{"formula": "Sr4SnN4", "sg": "P21/c", "case": "temperature: 300", "xc": "HSE06", "lattice thermal conductivity in its best direction at 300 K by the Boltzmann equation in HSE06 [W/(m K)]": 2.53, "mean lattice thermal conductivity with one isotope of each element at 300 K by the Boltzmann equation in HSE06 [W/(m K)]": 2.29, "share of the heat-carrying phonons' scattering that is by four-phonon collisions at 300 K by the Boltzmann equation in HSE06 [%]": 5.3, "free path beyond which half of the heat is carried at 300 K by the Boltzmann equation in HSE06 [nm]": 36.7, "lattice thermal conductivity along a at 300 K by the Boltzmann equation in HSE06 [W/(m K)]": 2.44, "lattice thermal conductivity along b at 300 K by the Boltzmann equation in HSE06 [W/(m K)]": 2.15}